Computed values

Formula & Symmetry & Case & Method & Remark & m$_{e}$* [m_e] \\
\hline
SrCuF$_{3}$ & P2/m & - & PBE & - & 0.96 \\
Rb$_{4}$ZrPtBr$_{12}$ & P-3m1 & - & PBEsol & - & 0.82 \\
magnesium germanium nitride & R3m & - & PBE & doubtful: the gap is so narrow that the bands may be inverted & 0.12 \\
Cu3NbSe3S & R3m & -1% biaxial strain in the (11-20) plane & r2SCAN & doubtful & 1.07 \\